Computed values

GGA-PBE run on Heusler MnRh2Ge (Fm-3m) finished: ΔHf = -0.42 eV/atom
B3LYP run on orthorhombic InSmBa2Se5 (Cmc21) (remark: 4f levels left out) finished: calculated energy band gap = 2.32 eV